Calculated properties

| Formula | Symmetry | Method | Density of states within about 0.4 eV of the Fermi energy [states/eV per atom] |
|---|---|---|---|
| Ta3Mo3Co7 | R3m, no. 160 | BLYP | 1.097 |